Computed values

* Si(100)-(2×1):F with one F per dimer atom, etch step CF3(g) → CF3 (on the site's neighbour Si), with none of the surface's bonds parted (the first reaction of CF3• near the Si-Si back bond of (*Si)2(*SiF)SiF), 1.18 nm² cell: r2SCAN+rVV10 Si-C distance at the transition state (a bond that the reaction forms) 2.69 Å